Calculated properties

a mean-field microkinetic model on optB88-vdW//rev-vdW-DF2 (worse than guessing on published processes) predicts that thermal ALD of Ni on Ni(111) from Ni(tmeda)Cl2, then O3, then H2 (doses: 10 Pa for 2 s then 100 Pa for 10 s then 100 Pa for 10 s, with 5 s purges, tmeda: tetramethylethylenediamine) (remark: this model missed its lab check; the model has no sink for the precursor's carbon, so any that stays limits growth; self-limited growth) has a net number of Ni atoms deposited per unit area per cycle at 200 °C of 3.9 atoms/nm², a net number of Ni atoms deposited per unit area per cycle at 300 °C of 3.9 atoms/nm² and a net number of Ni atoms deposited per unit area per cycle at 400 °C of 3.7 atoms/nm².